Formula  Symmetry  Case  Functional  Remark  Result
HCOOH/AlN(10-10), clean surface  -  intact molecule, surface coverage 1.08 nm^-2  r²SCAN+rVV10  at best metastable, as a reacted form is lower in r2SCAN+rVV10  deformation energy of the surface 0.64 eV; deformation energy of the adsorbate 2.50 eV; interaction energy of the deformed adsorbate and surface -5.62 eV; nonlocal dispersion term of the adsorption energy -0.23 eV; zero-point energy change on adsorption 0.09 eV; highest harmonic wavenumber of the adsorbate 3485 cm-1
H_i point defect near the interface of a-Al2O3 on a-InGa3Zn2O8  -  site in a-Al2O3 at 1.9 Å from interface no. 1, bound to 1 O in the +1 state and to 1 Ga in the -1 state  HISS  one site in one model; shallow levels aren't counted  stable charge across the gap of amorphous InGa3Zn2O8 1 e
wurtzite GaN doped with 16.7% La on the cation sites  -  no applied stress, one quasirandom Ga40La8N48 supercell, single-domain homogeneous reversal by way of the h-BN-type structure  r²SCAN+rVV10  -  volume per cation site (at the transition state) 25.73 Å³; c/a ratio (at the transition state) 1.467; calculated band gap (at the transition state) 1.48 eV
electron-impact dissociative attachment of MoF2Cl2 gas forming MoFCl2 and F⁻  -  -  r²SCAN-D4//ωB97X-D3(BJ)  not checked against measurements  thermochemical threshold energy at 0 K 1.54 eV
(Zn, Hf)-codoped w-AlN with Zn on 16.7% and Hf on 16.7% of cation sites  -  single-domain (0001) epitaxial film, +1% biaxial strain, alloy modeled by one Al32Zn8Hf8N48 SQS  r2SCAN  not checked against measurements  piezoelectric constant e33 2.31 C/m²; piezoelectric constant e31 -0.57 C/m²; piezoelectric constant e15 -0.21 C/m²; piezoelectric constant e31,f of a clamped film -1.70 C/m²
reaction Zn(dmap)* → Zn* + dmap* on Ni(111)  -  dmap: 1-dimethylamino-2-propoxide  harmonic transition-state theory on optB88-vdW//rev-vdW-DF2  the same calculation in rev-vdW-DF2 missed its lab check on barriers  log10 of the forward rate constant in s⁻¹ (200 °C) 7.1; log10 of the forward rate constant in s⁻¹ (300 °C) 8.1; log10 of the forward rate constant in s⁻¹ (400 °C) 8.8; log10 of the backward rate constant in s⁻¹ (300 °C, per site at unit coverages) 7.1
zinc blende SiGe  F-43m  point defect C_i, atomically ordered alloy, net magnetization 1 μB/cell (q = +1), 0 μB/cell (q = 0)  DD-r²SCAN + one-dimensional multiphonon theory with HSE06 coupling  such values missed their lab check badly, and real capture can be far faster  direct multiphonon capture cross-section at 300 K (hole capture at charge 0) 2.1e-15 cm²
WSi2  I4/mmm  Cu migration by the interstitial mechanism  r2SCAN  not checked against measurements; may not be converged with the cell's size  solution energy at the highest saddle (against bulk Cu) 6.64 eV
InGaZnO4 in a low-density amorphous state at 4.75 g/cm³  -  O atom (neighbours Zn at 1.92 Å (which has 4 O), Zn at 1.94 Å (4 O), In at 2.04 Å (5 O)), no defects, quench #1, broadening = 1 eV, energy calibrated to expt. ZnO peak  r²SCAN with a full core hole  such values missed their lab check; a learned potential made the glass  onset of the O K-edge absorption (where the cross-section reaches 0.25 Mb) 531.23 eV; centroid of the O K-edge absorption (over 528 to 548 eV) 538.55 eV; peak energy of the O K-edge absorption (1st of 3 peaks) 533.8 eV; peak energy of the O K-edge absorption (2nd of 3 peaks) 537.2 eV; peak energy of the O K-edge absorption (3rd of 3 peaks) 545.1 eV
bare tungsten(110)  -  tetrakis(dimethylamido)hafnium adsorbed on a full inhibitor layer of benzenethiol (bound by PhSH → C6H5* + S* + ½ H2; 2.0 per nm²), less one molecule per cell,, 1.48 nm² surface unit cell  transition-state theory on rev-vdW-DF2//r²SCAN+rVV10  not checked against measurements; with estimated vibrations  Arrhenius activation energy of molecular desorption (250 °C) 1.40 eV; log10 of the rate constant of molecular desorption in s⁻¹ (150 °C) 7.0; log10 of the rate constant of molecular desorption in s⁻¹ (250 °C) 10.2; log10 of the rate constant of molecular desorption in s⁻¹ (350 °C) 12.3
titanium mononitride  Fm-3m  point defect Co_Ti, element-rich limits at μ_i = μ_i(pure element) or where a vacancy formation energy reaches zero, other compounds neglected  PBEsol on r²SCAN geometries  not checked against measurements  solution energy (Ti-rich, Co from bulk Co) 3.32 eV; solution energy (N-rich, Co from bulk Co) 0.79 eV
SrCd2  Imma  r2SCAN structure, axes a < b < c  LAK  -  ballistic conductance per area (across the (111) plane) 0.374 ×10¹⁵ S/m²
a-Al2O3 (7.2 OH/nm²)  -  reaction O-H* + MoO2Cl2 → O-MoO2Cl* + HCl at a full inhibitor layer of pivalic acid (bound by tBuCOOH + OH* → C5H9O2* + H2O; 3.6 per nm²), less one molecule per cell,, supercell area 1.11 nm², p_gas = 10 Pa  transition-state theory on rev-vdW-DF2//r²SCAN+rVV10  not checked against measurements; from a constrained structure, not a true saddle; one patch of a glass that a learned potential made; the slab has a lower form; the true top may be higher; with estimated vibrations  log10 of the net rate per site in s⁻¹, ignoring competing reactions (250 °C) -1.9; log10 of the net rate per site in s⁻¹, ignoring competing reactions (400 °C) -1.5; log10 of the net rate per site in s⁻¹, ignoring competing reactions (550 °C) -1.2
CCHCCHCHO* + O* -> CCHCCHCO* + OH* on Ru (0001)  -  -  rev-vdW-DF2  not checked against measurements  reaction energy (each species adsorbed separately) 0.37 eV
a-In-Zn-O (cation ratio In:Zn = 2:1)  -  Zn atom (bonded to 4 O at 1.90 to 2.08 Å), quenched, defect-free, sample ID 2  HSE06 on r²SCAN geometries  such values missed their lab check; a learned potential made the glass; the sign means little, as η is near 1  quadrupole coupling C_Q of ⁶⁷Zn 24.5 MHz
polar o-phase (Pca21) ZrO2 (101) film with 8 layers of metal ions and vacuum on both sides  -  polarization along c, HF adsorbed on both sides, 3 per side per 37 Å² surface cell  r²SCAN+rVV10  not checked against measurements; it may have no barrier to the lower form; only metastable  change from the bulk in the spacing between cation layers 7 and 8 (counted from the polarization's positive face) -0.9 %